First-principles data

Formula, Symmetry, Method, Result
NbMnIn, P63/mmc, PBEsol, "N(E) within ~0.2 eV of E_F 0.737 states/eV per atom; highest spin magnetic moment among all atomic sites 2.858 μB; E_MCA (positive: easy axis, negative: easy plane) -0.095 meV atom⁻¹; K_u -0.915 MJ/m³; local orbital moment on the most magnetic species 0.027 μB; VRH shear modulus G 50.29 GPa"
Hf3Ta2Co2, C2/m, BEEF-vdW, N(E) within ~0.2 eV of E_F 0.809 states/eV per atom